DFT results

N at the Σ3 (112)[1-10] symmetric tilt grain boundary in fcc Rh, interstitial, 2.83 solute atoms per nm² | r2SCAN meta-GGA (remark: the solute changed the boundary's structure) | minimum N-Rh distance: 1.98 Å | q_Bader(N solute): -0.85 e | solute-induced expansion normal to the boundary (relative to the clean boundary): 0.18 Å